Compound & Space group & System & Method & Remark & Result \\
\hline
otherwise hydrogen-terminated Si(001) 2x1 surface & - & reaction Si2H6(g) → Si2H5* + H* (dissociative adsorption) at the two atoms of one dimer (bare Si and bare Si), 2.36 nm² surface cell & r2SCAN+rVV10 & - & interatomic distance of the newly created Si-Si bond in the reaction product 2.35 Å; H-Si bond length of the newly formed bond in the product 1.49 Å \\
amorphous In-Ga-Zn-O (In:Ga:Zn = 1:2:1) & - & O atom (bonded to 1 In, 2 Ga and 1 Zn at 2.00 to 2.10 Å), defect-free, melt-quenched sample 1 & LAK on r2SCAN geometries & such values missed their lab check; a learned potential made the glass; the sign means little, as η is near 1 & ¹⁷O quadrupole coupling constant (C_Q) 2.39 MHz \\
freestanding (100)-oriented monoclinic Hf$_{0.5}$Zr$_{0.5}$O$_2$ (P21/c) thin film with a thickness of 6 cation layers & - & alternating Hf and Zr planes, 1 HCl adsorbed per 27 Å² cell on each surface & HSE06 on r2SCAN+rVV10 geometries & this method missed its lab check; sensitive to the arrangement of H; the k-mesh can miss a band edge & E$_{vac}$ − E$_{VBM}$(bulk) on the side with the higher vacuum level 9.51 eV; ionisation potential from the bulk valence band maximum at the lower-vacuum-level face 9.46 eV \\
C & Fd-3m & Fe migration by the interstitial mechanism, path: the lowest for long-range travel, charge 0 & r2SCAN meta-GGA & a rival form or path lies close; this method missed its lab check & lowest principal value of the migration dipole tensor, P$_{saddle}$ − ⟨P$_{ground}$⟩ with the ground state averaged over its orientations (positive when it dilates the lattice) -22.8 eV; intermediate principal value of the saddle-point elastic dipole tensor relative to the orientation-averaged ground state (positive = expansive) 18.3 eV; highest principal value of the activation elastic dipole tensor (saddle point minus orientation-averaged ground state, positive for expansion) 18.3 eV \\